r²SCAN shifted to the HSE06 gap gives copper mercury chloride (Cu2HgCl4) (#111) a calculated onset above band gap of 0.00 eV, an onset of direct absorption at 10 per μm of 2.20 eV, a direct absorption at 589 nm of 8.7 per μm and an efficiency of an ideal solar cell 0.5 μm thick by direct absorption of 31.9 %.

r²SCAN+rVV10 shifted to the HSE06 gap gives RbLiSm2S4 (Cmcm) (remark: 4f levels left out) a calculated onset above band gap of 0.43 eV, an onset of direct absorption at 10 per μm of 3.54 eV, a direct absorption at 589 nm of 0.00 per μm and an efficiency of an ideal solar cell 0.5 μm thick by direct absorption of 3.4 %.